With HSE06 ΔSCF on r2SCAN+rVV10 geometries, we obtain for a surface N atom (bonded to 2 H and Si, and to Hf of the adsorbate; donating an H bond to N; 0.1 Å below the adsorbate-free surface's top heavy atom; one of 3 alike) beside the adsorbed product of the step Hf-N-H* + SiH2Cl2 → Hf-N-SiH2Cl* + HCl (earlier: HfCl4 binds at N-H and loses Cl as HCl, then NH3 replaces the grafted group's Cl with NH2, releasing HCl (three times)) on (0001) surface of β-Si3N4 with NH2 and NH coverages of 6.0 and 6.0 nm⁻² (0.67 nm⁻² coverage) (remark: its lab check passed, but had no case like this; the product may have lower forms) a BE(N 1s) relative to E_vac of the surface prior to adsorption (single-line experimental calibration) of 402.43 eV and a binding energy offset of the nitrogen 1s photoemission peak from the substrate's own peak of 2.00 eV. With r2SCAN ΔSCF on r2SCAN+rVV10 geometries, we obtain for an N atom (in Cl3H3MoN2; bonded to H, N and Mo) of the adsorbed product of the step O-MoCl4* + N2H4 → O-MoCl3(NHNH2)* + HCl (earlier: MoCl5 binds at O-H and loses Cl as HCl) on SiO2(101) (α-cristobalite, single SiOH: 4.9 nm⁻²) (0.61 nm⁻² coverage) (remark: its lab check passed, but had no case like this; the product may have lower forms) a BE(N 1s) relative to E_vac of the surface prior to adsorption (single-line experimental calibration) of 405.82 eV.